Compound & Symmetry & System & Method & Remark & Result \\
\hline
gaseous GeH2(NH2) & - & name: amidodihydridogermanium & binary-encounter-Bethe (BEB) theory on Hartree-Fock orbitals with an ωB97M-V threshold & this method missed its lab check & peak electron-impact total ionization cross section (TICS) 6.99 Å² \\
hexagonal GeO$_2$ & - & interstitial Pd atom ($\mathrm{Pd_{i}}$) & r2SCAN meta-GGA & this charge state isn't settled & d$_{NN}$(Pd–O) at q = +2 2.08 Å \\
hydroxylated monoclinic ZrO$_2$($\bar{1}$11) surface (4.5 bridging OH/nm²) & - & surface Zr atom (bonded to 6 O, and to Cl of the adsorbate; 1.5 Å below the adsorbate-free surface's top heavy atom; one of 2 alike) beside intact adsorbed HfCp2Cl2, adsorbate coverage of 0.75 per nm² & HSE06 ΔSCF on r2SCAN+rVV10 geometries & its lab check passed, but had no case like this; partly dissociated, with a bond stretched by over 18%; at best metastable, as a reacted form is lower; a bond of the surface opens; less sure for a transition metal in a compound & Zr 3d5/2 CLS relative to the substrate component 0.10 eV \\
beta-Si$_3$N$_4$ & - & interstitial Ta atom ($\mathrm{Ta_{i}}$), total magnetic moment 3 μB for q = +2 and 2 μB for q = +1 & HSE06 hybrid DFT & such values missed their lab check & reorganization energy in charge state +2, from the optimized geometry of charge state +1 0.64 eV; electron–phonon coupling strength (Huang–Rhys factor) in charge state +2, from the geometry of charge state +1 8.7; effective vibrational energy ħΩ of the charge +2 state along the +2/+1 configuration coordinate 62 meV; reorganization energy in charge state +1, from the optimized geometry of charge state +2 0.58 eV; electron–phonon coupling strength (Huang–Rhys factor) in charge state +1, from the geometry of charge state +2 8.1; effective vibrational energy ħΩ of the charge +1 state along the +2/+1 configuration coordinate 58 meV \\
H-terminated Ge(111) (one H per surface Ge atom) & - & etch step (*Ge)GeBr3 + H2O(g) → *GeH + GeBr3(OH)(g) (H2O breaking the last Ge-Ge back bond), 1.25 nm² supercell & HSE06-D3(BJ)//r2SCAN+rVV10 & r2SCAN+rVV10 missed its lab check on barriers; a barrierless path may exist; a lower path may exist; its electronic state is in doubt & forward barrier from the adsorbed state 2.48 eV; E(TS) − E(separated reactants) 2.24 eV; reverse activation barrier with respect to the adsorbed final state 1.59 eV; effective activation energy E$_a$,eff (largest rise from any state to any subsequent state, desorption included) 2.48 eV \\
Si3Ge (P-4m2) with S on 6.25% of the Ge sites (7.5×10²⁰ cm⁻³) & - & ordered alloy, periodic array of neutral dopants, at the undoped r2SCAN lattice, no spin-orbit coupling & r2SCAN meta-GGA & not checked against measurements; its carriers are neither clearly free nor bound; the conduction band edge is ill-defined & energy of the lowest split conduction-band-edge level in the doped crystal relative to the undoped edge -0.302 eV; spectral weight of the lowest CBM-derived level 71 %; doping-induced shift of the second-lowest level of the split conduction band edge 0.218 eV; unfolded spectral weight of the second-lowest component of the split conduction band minimum 19 % \\
hydroxylated (0001) surface of α-Al$_2$O$_3$ with a bridging OH density of 15.3 nm⁻² & - & reaction (O)2AlMe* + H2O → (O)2Al(OH)* + CH4 (co-reactant's ligand exchange; following O-H* + AlMe3 → O-AlMe2* + CH4 and then O-H* + O-AlMe2* → (O)2AlMe* + CH4; the grafted Al is bonded to two O and one OH of the surface), surface cell area 1.37 nm² & transition-state theory on ωB97M-V//r2SCAN+rVV10 & r2SCAN+rVV10 missed its lab check on barriers & log10 k (s⁻¹) for barrier crossing from the adsorbed state, 300 °C 1.8; log10 k (s⁻¹) for barrier crossing from the adsorbed state, 400 °C 3.3 \\
cubic Y$_2$O$_3$ & Ia$\bar{3}$ & Si–O complex ($\mathrm{Si_{Y}}$–$\mathrm{O_{i}}$), charge-state-specific ground-state geometry & HSE06 hybrid DFT & not checked against measurements & Ω$_{rel}$ for q = -1 with E$_F$ at the valence-band maximum 4.2 Å3; relaxation volume at charge -1, Fermi level at the bottom of the conduction band -0.4 Å3; (dE_f/dε_∥)_min over orientations, (001) biaxial strain, tension positive, q = -1, E$_F$ = E$_{VBM}$ -68 meV/%; biaxial strain coefficient of the defect formation energy ((001) plane, tensile positive), highest value over all orientations, charge state -1, Fermi energy at the valence-band edge -18 meV/%; strain derivative of the defect formation energy for uniaxial stress along [110] (tensile strain positive), charge state -1, E$_F$ at the VBM, minimum over defect orientations -101 meV/%; maximum strain derivative of the defect formation energy over orientations, uniaxial tension along [110], charge state -1, Fermi level at the VBM 77 meV/% \\
Al-Sc compound Al$_3$Sc & Pm$\bar{3}$m & Si substituting for Sc at the (111) coherent twin boundary, mirror twin, relative to the corresponding bulk site & RPBE on rescaled r2SCAN geometries (VASP) & not checked against measurements; the reference site may not be converged & site energy at 0.0 Å from the fault center with 12 Al neighbors -0.127 eV; site energy at 2.3 Å from the fault center with 12 Al neighbors -0.152 eV \\
the reaction OH* → H* + O* on Ru/Si-terminated CsCl-type RuSi(110) precovered with 13.4 O per nm² & - & 0.97 nm² cell & rev-vdW-DF2 & this method missed its lab check on clean surfaces' barriers; the layer has a lower arrangement that the search missed; the barrier may be too high, as the path starts above the reactants' lowest state; the surface itself rearranges; counts from the reactant's rearranged layer; the top may be too high, as its layer is in a higher form than the reactant's; may include a further rebuilding of the surface & TS energy shift, covered minus clean surface, gas-referenced 0.34 eV \\
Zn2SnO4 & P4122 & P on Sn's site, in the growth that favours it most, with chemical potentials relative to the elements of -1.92 eV for P and 0 eV for Sn & r2SCAN with HSE06 band edges + a hydrogenic model with r2SCAN's band mass & not checked against measurements & formation energy E$_f$ of the defect with charge 0 for a Fermi level at the top of the valence band 2.68 eV \\
niobium nitride (NbN) & P$\bar{6}$m2 & migration of the Zn interstitial & PBEsol on r2SCAN geometries & not checked against measurements & in-plane migration barrier, (001) plane 3.24 eV; E$_m$ (3D), upper bound 4.13 eV; highest saddle-point energy along the Zn diffusion path relative to bulk Zn 11.52 eV \\